Computed values

compound & space group & system & theory & remark & result \\
\hline
Ge$_{2}$Pt$_{2}$Sr & I4/mmm & (001) surface plane & GGA-PBE & - & surface energy per unit area 0.84 J m-2 \\
GaSe grown at 800 °C (anion share 1) with Mg at a doping level of 10^17.55 cm⁻³ & - & - & VASP (PBEsol with hybrid band edges) & in holes, at the solubility limit & log10 of the doping limit in cm⁻³ 15.51 \\